| Compound | Space group | System | Functional | Remark | Result |
|---|---|---|---|---|---|
| AlSc | Pm-3m | vacancy-mediated migration of In, from In_Sc plus V_Sc, ground-state pair has In moved to the Al sublattice, rich-limit chemical potentials from the elements or vanishing vacancy formation energy, competing compounds neglected | optB86b-vdW on r2SCAN geometries | the same calculation in r2SCAN missed its lab check; the whole cell distorts, so it may depend on the cell's size; an upper bound; diffusion in real samples may be far faster | diffusion activation energy at the equilibrium vacancy concentration under Sc-rich conditions 2.45 eV; diffusion activation energy at the equilibrium vacancy concentration under Al-rich conditions 1.50 eV |
| a-InGaZnO (In:Ga:Zn = 1:2:1) | - | O atom (bonded to 1 In, 1 Ga and 1 Zn; to 2 In, 1 Ga and 1 Zn without the defect; 3.02 Å from the defect) at interstitial H (charge -1; as a hydroxyl; nearest metals Zn at 2.3 Å, Zn at 2.4 Å, Zn at 2.6 Å, Ga at 2.8 Å and Ga at 3.5 Å) | LAK on r2SCAN geometries | such values missed their lab check; a learned potential made the glass; metals trap two of the electrons, and in HSE06 such forms are almost never as stable as charge +1; includes a lasting rearrangement of the glass | C_Q(¹⁷O) 4.36 MHz |
| aqueous protolytic equilibrium [Ce(HO2)2(H2O)5]²⁺ ⇄ [Ce(HO2)(O2)(H2O)5]⁺ + H⁺ | - | ligand, in any protonation state: peroxide | ωB97M-V/SMD//B3LYP-D4 with no outer waters and a literature proton hydration energy | this method missed its lab check; the method's mean absolute error on like measurements is 4.1 log units | pK_a at 25 °C -3.0; standard Gibbs free energy of reaction at 25 °C -17.3 kJ mol⁻¹ |
| reaction MoBr* + H* → Mo* + HBr* on Si-terminated hexagonal MoSi2(10-11) | - | - | rev-vdW-DF2 | this method puts whole depositions too far uphill | ΔE_rxn (species adsorbed separately) 2.32 eV |
| the transition state of the gas-phase protolysis SiBr4 + CH3CH2OH → SiBr3OCH2CH3 + HBr | - | singlet path | ωB97X-D3(BJ) | - | r_Si–Br (breaking bond) 2.80 Å; breaking-bond Si-Br MBO 0.48; r_H–O (breaking bond) 1.07 Å; breaking-bond H-O MBO 0.62; Si···O separation in the nascent bond 1.75 Å; MBO(Si···O) for the bond being formed 0.89 |
| zinc blende AsGa | - | Ga-site W (WGa), charge 0, spin 1/2, about D2d symmetry, nucleus: As with 1 W at 2.45 Å and 3 Ga at 2.47 Å, 2.45 Å from the atom with the most spin, mean of 4 alike | DD-PBE0 on HSE06 geometries | the ground state is unsure; the isotropic part lacks core polarization | Fermi contact hyperfine constant of ⁷⁵As -39.3 MHz; axial hyperfine interaction parameter b for ⁷⁵As (where A∥ = a + 2b) -3.51 MHz |
| 2H-MoTe2 | - | Na at an interstitial site (Na_i) | DD-RSH-CAM | a lower state may be missing; a less sure level; this method missed its lab check | charge-state transition level (1+/0) referenced to the VBM 1.02 eV; donor ionization energy (1+/0) 0.12 eV |
| pristine (1-102) face of the α polymorph of Al2O3 | - | ordered monolayer of the amine C10H6F17N (R-NH2 → RNH2*, R = 1H,1H,2H,2H-perfluorodecyl), grafting density 2.05 molecules/nm², 1 per simulation cell | rev-vdW-DF2 | this kind of calculation missed its lab check; such tilts were far too large | angle between the chain axis and the surface normal 60 degrees |
| PtF6 adsorbed on Si-terminated PtSi(011) (b < a < c) precovered with 5.1 F nm⁻² | - | surface cell area 1.58 nm² | optB88-vdW//rev-vdW-DF2 | the same calculation in rev-vdW-DF2 missed its lab check on clean surfaces; the surface itself rearranges; an adsorbed state may be short-lived; it may split as it lands | adsorption energy difference from the bare surface (positive if weaker) 2.25 eV |
| ZrO2(001) (monoclinic, hydroxylated, bridging OH at 7.5 nm⁻²) | - | C atom (in C7H11HfN; bonded to 3 H and N; one of 2 alike) of the adsorbed product of the step O-H* + O-Hf(C5H5)(NMe2)2* → (O)2Hf(C5H5)(NMe2)* + HNMe2 (earlier: HfCp(NMe2)3 binds at O-H and loses NMe2 as HNMe2), adsorbed at an areal density of 0.93/nm² | PBEsol ΔSCF on r2SCAN+rVV10 geometries | its lab check passed, but had no case like this; the product may have lower forms | binding energy Eb of the carbon 1s level with respect to the vacuum level of the surface without adsorbates (calibrated to one measured line) 290.25 eV |
| hydroxylated anatase TiO2(001) slab with 4.7 terminally bound OH per nm² of surface | - | surface O atom (bonded to Ti, and to Ti of the adsorbate; accepting an H bond from O; 0.1 Å above the adsorbate-free surface's top heavy atom) beside the adsorbed product of the step O-H* + Ti(C5Me5)(OMe)3 → O-Ti(C5Me5)(OMe)2* + MeOH, adsorbed at an areal density of 0.78/nm² | HSE06 ΔSCF on r2SCAN+rVV10 geometries | its lab check passed, but had no case like this; the real surface's full reconstruction is left out; the product may have lower forms | binding energy Eb of the oxygen 1s level with respect to the vacuum level of the surface without adsorbates (calibrated to one measured line) 535.67 eV; O 1s binding energy shift relative to the substrate peak -0.08 eV |
| HfZrO4 | Pc | Cr on Hf's site, polar orthorhombic phase, Hf and Zr in alternate (001) planes, charge -2, spin 2, about C1 symmetry, nucleus: O with 1 Hf at 2.04 Å and 2 Zr at 2.04 to 2.14 Å, 2.66 Å from the atom with the most spin | r2SCAN on HSE06 geometries | - | ¹⁷O quadrupole coupling constant 0.87 MHz; net spin within the atom's Voronoi cell 0.027 electrons |
| oxidation of the Si–Ge bond in the SiGe cluster model SiH2(GeH3)-GeH3 by HO2⁻ in water | - | non-concerted oxidation, 1 mol dm⁻³ etchant, no further explicit water molecules | r2SCAN-D4/SMD//B3LYP-D4 | this method missed its lab check; another path, with a much lower barrier, may be taken instead; with so few waters the barrier may be far off; ωB97M-V's barriers for Ge and SiGe are far above those from measured etch rates | Gibbs energy of activation at 25 °C taken as the largest increase from the reactants or any preceding minimum 26.1 kJ mol⁻¹; common logarithm of the transition-state theory (TST) rate per bond per second in 1 molar etchant at 25 °C 8.2 |
| clean C54-TiSi2(001) slab | - | C atom (bonded to 2 H, O and C; one of 4 alike) of intact adsorbed Si(OEt)4, adsorbed at an areal density of 0.64/nm² | RPBE ΔSCF on r2SCAN+rVV10 geometries | not checked against measurements; the thin slab distorts; the surface is metastable, as it has a lower form | core-level C 1s binding-energy shift (relative to C bonded to 2 H, O and C in gaseous Si(OEt)4, after adding the adsorbate-free surface's work function) -1.64 eV |
| wurtzite GaN | P63mc | Ga-site Cd neighboring Ga-site Mg (CdGa–MgGa), total magnetic moment 2 μB for q = 0 and 1 μB for q = -1 | HISS | this method missed its lab check | acceptor ionization energy (0/1-) 0.59 eV; charge-state transition level (0/1-) under the CBM 3.47 eV |
| zinc blende GeSi | - | Si-site Ta (TaSi), an ordered alloy, charge -1, spin 1, about Td symmetry, nucleus: Ge with 3 Si at 2.39 Å and 1 Ta at 2.52 Å, 2.52 Å from the atom with the most spin, mean of 4 alike | DFT-HSE06 | the isotropic part lacks core polarization | isotropic component of the germanium-73 hyperfine tensor 14.7 MHz; anisotropic ⁷³Ge hyperfine coupling constant b (A∥ = a + 2b) 0.37 MHz |
| aqueous-phase Si-N cleavage by HF + H3PO4 in Si(NH2)F2-N(SiH3)2 (SiN cluster model) | - | 3 more waters included explicitly, 1 mol dm⁻³ etchant with its components already associated, proceeds associatively | ωB97M-V/SMD//B3LYP-D4 | this method missed its lab check | relative electronic energy of the pre-reactive complex (separated reactants set to zero) -37.7 kJ mol⁻¹; ΔE_elec of the first intermediate (adduct) vs. separated reactants -107.5 kJ mol⁻¹; relative electronic energy of TS2 (Si–O bond forming, separated reactants = 0) -86.5 kJ mol⁻¹; TS3 electronic energy relative to the sum of the isolated reactant energies (2-fold H transfer) -117.0 kJ mol⁻¹; Eel(INT3, adduct) − Eel(separated reactants) -153.6 kJ mol⁻¹; electronic energy of the fourth transition state (Si–N bond breaking) with respect to the isolated reactants -117.1 kJ mol⁻¹ |
| gas-phase dissociative ionization e⁻ + Zn(SMe)2 → Zn(SMe) + SMe⁺ (rearranged) + 2 e⁻ | - | - | ωB97M-V//ωB97X-D3(BJ) | not checked against measurements | thermochemical threshold Eth(0 K) 11.14 eV |
| a-InGaZnO (In:Ga:Zn = 4:1:1) | - | Zn atom (bonded to 4 O; 3.86 Å from the defect) at an O vacancy holding one H (charge -1; as H on metal; the missing O was bonded to 3 In and 1 Zn; nearest metals In at 1.9 Å, Zn at 2.2 Å, In at 2.3 Å, In at 2.5 Å and Ga at 3.2 Å) | LAK on r2SCAN geometries | such values missed their lab check; a learned potential made the glass; it may ionize in a larger cell; metals trap two of the electrons, and in HSE06 such forms are almost never as stable as charge +1 | ⁶⁷Zn quadrupole coupling C_Q (eQV_zz/h) -27.4 MHz |
| amorphous Ga-Zn-O with Ga:Zn = 5:1 | - | O atom (bonded to 3 Ga; 2.85 Å from the defect) at an O vacancy (charge 0; the missing O was bonded to 3 Ga; nearest metals Ga at 1.5 Å, Ga at 1.7 Å, Ga at 2.9 Å, Ga at 3.0 Å and Zn at 3.5 Å) | HSE06 on r2SCAN geometries | such values missed their lab check; a learned potential made the glass | C_Q(¹⁷O) 5.11 MHz |
| Al3O3N glass | - | reaction Al-O + NH3 → Al-NH2 + H-O of one molecule with one Al-O bond, averaged over 3 representative bonds | PBE0-D3(BJ) on r2SCAN+rVV10 geometries | the same calculation in r2SCAN+rVV10 missed its lab check on reaction energies; a learned potential made the glass; the search is unsure in glasses with a metal; at some sites the attacked bond doesn't fully break; at some sites it includes a lasting rearrangement of the glass | ΔEr with respect to the isolated gas molecule and the empty glass host (exothermic if < 0) 2.10 eV |
| amorphous Ga-Zn-O with Ga:Zn = 1:2 | - | O atom (bonded to 2 Ga and 1 Zn; 2.59 Å from the defect) at interstitial H (charge -1; as H on metal; nearest metals Zn at 1.6 Å, Zn at 1.7 Å, Zn at 2.9 Å, Zn at 3.1 Å and Ga at 3.2 Å) | DFT-r2SCAN | such values missed their lab check; a learned potential made the glass; usually not the lowest form at this charge | C_Q(¹⁷O) 5.97 MHz; EFG asymmetry parameter η 0.18 |
| a single Zn adatom at an A step (with a square microfacet) of Au(111) | - | - | transition-state theory on PBEsol with r2SCAN+rVV10's prefactor | the same calculation in r2SCAN+rVV10 missed its lab check on barriers; the prefactor is assumed, and may be tenfold off; only a scale, as the barrier is under 3 kT | step-down rate per path via exchange with a step-edge atom at 250 °C 1.2e+11 s⁻¹; step-down rate per path via exchange with a step-edge atom at 400 °C 2.2e+11 s⁻¹ |
| reaction Cu(hfac)(cod)* → Cu(cyclo[CCH2CH2CHCHCH2CH2CH])(hfac)* + H* on Al-terminated θ-CuAl2(001) precovered with 21.9 Cu per nm² | - | 1.83 nm² cell, cod: 1,5-cyclooctadiene, hfac: hexafluoroacetylacetonate | optB88-vdW//rev-vdW-DF2 | the same calculation in rev-vdW-DF2 missed its lab check on clean surfaces' barriers; the surface itself rearranges; the layer rearranges into a lower form than its reference; an adsorbed state may be short-lived; it may split as it lands; counts from the reactant's rearranged layer; the layer is metastable | reaction barrier measured from the adsorbed reactant 1.02 eV |
| gaseous AlCl(NH2) | - | name: amidochloroaluminium | binary-encounter-Bethe (BEB) theory on G0W0 levels//ωB97X-D3(BJ) | not checked against measurements | total ionization cross section at an incident electron energy of 10 eV 0.203 Å²; total ionization cross section at an incident electron energy of 12 eV 0.673 Å²; total ionization cross section at an incident electron energy of 15 eV 2.07 Å²; total ionization cross section at an incident electron energy of 20 eV 4.38 Å²; total ionization cross section at an incident electron energy of 30 eV 7.25 Å²; total ionization cross section at an incident electron energy of 50 eV 9.28 Å² |
| beta-N4Si3 | P63/m | Si-site Pb (PbSi), charge -1, spin 1/2, about Cs symmetry, nucleus: N with 2 Si at 1.65 to 1.66 Å and 1 Pb at 2.15 Å, 2.15 Å from the atom with the most spin, mean of 2 alike | r2SCAN on HSE06 geometries | this charge is never the stable one; in a test radical the isotropic part was over 25% off the all-electron value | ¹⁴N isotropic hyperfine coupling constant 66.4 MHz; axial part b of the ¹⁴N hyperfine interaction (A∥ = a_iso + 2b) 9.46 MHz |
| amorphous In-Zn-O with In:Zn = 1:5 | - | Zn atom (bonded to 4 O; 3.04 Å from the defect) at an O vacancy with one H 3.5 Å away (charge -1; as H on metal; the missing O was bonded to 1 In and 3 Zn; the metals nearest to the vacant site are In at 1.6 Å, Zn at 1.9 Å, Zn at 2.6 Å, Zn at 2.6 Å and Zn at 3.0 Å) | LAK on r2SCAN geometries | such values missed their lab check; a learned potential made the glass; metals trap two of the electrons, and in HSE06 such forms are almost never as stable as charge +1; includes a lasting rearrangement of the glass | ⁶⁷Zn quadrupole coupling C_Q (eQV_zz/h) 26.2 MHz |
| reaction Rh(cod)(Cp)* → Rh(cyclo[CH2CH2CHCHCH2CHCHCH])(Cp)* + H* on Rh(111) precovered with 7.6 CO per nm² | - | 1.57 nm² cell, cod: 1,5-cyclooctadiene | r2SCAN+rVV10//rev-vdW-DF2 | the same calculation in rev-vdW-DF2 missed its lab check on clean surfaces' barriers; the barrier may be too high, as the path starts above the reactants' lowest state; any barrier to entering the layer is left out; the slab's lower magnetic state isn't used | transition-state energy relative to the gas-phase reactant -1.67 eV |
| m-HfO2 | - | O-site F neighboring Hf-site Zr (FO–ZrHf), charge 0, spin 1/2, on the O site with 3 Hf at a mean 2.08 Å, about C1 symmetry, nucleus: Hf with 7 O at 2.03 to 2.25 Å, 3.37 Å from the atom with the most spin | DFT-HSE06 | hardly checked against measurements for such a metal; the isotropic part lacks core polarization | ¹⁷⁷Hf Fermi contact hyperfine interaction -5.16 MHz; ¹⁷⁷Hf anisotropic hyperfine parameter b (A∥ = a + 2b) 0.57 MHz |
| Pt | Fm-3m | close-packed ledge of type A, with a fourfold microfacet, on (111)-oriented surfaces, non-reconstructed (112) vicinal slab, 1 ML step height, 6.4 Å terrace width | r2SCAN+rVV10 on rescaled PBEsol geometries | such dipoles came out smaller than the few measured ones | step dipole moment per repeat unit (positive when it reduces the work function) 0.072 D |
| amorphous In-Zn-O with In:Zn = 1:2 | - | Zn atom (bonded to 5 O; 2.09 Å from the defect) at an O vacancy (charge +2; the missing O was bonded to 1 In and 3 Zn; nearest metals Zn at 2.0 Å, Zn at 2.1 Å, Zn at 2.5 Å, In at 2.8 Å and In at 2.9 Å) | LAK on r2SCAN geometries | such values missed their lab check; a learned potential made the glass; includes a lasting rearrangement of the glass | ⁶⁷Zn quadrupole coupling C_Q (eQV_zz/h) 17.7 MHz |
| loss of one F atom from adsorbed MoOF4 to the Mo(110) surface, leaving MoOF3* and F*, at a C2H5 precoverage of 3.6 per nm² | - | surface cell area 1.12 nm² | harmonic transition-state theory on RPBE//rev-vdW-DF2 | the layer rearranges into a higher form than its reference, and a lower one may exist; it may split as it lands; the barrier may be too high, as the path starts above the reactants' lowest state; may be too fast, as any rise to the separated fragments isn't counted | log10 of the forward rate constant in s⁻¹ at 200 °C 9.0; log10 of the forward rate constant in s⁻¹ at 300 °C 9.8; log10 of the forward rate constant in s⁻¹ at 400 °C 10.4 |